[TM] P2 Pb1 Se6 Sn2 (space group P-3) (remark: doubtful: the cell isn't fully relaxed): mean atomic volume = 27.3 Å³ per atom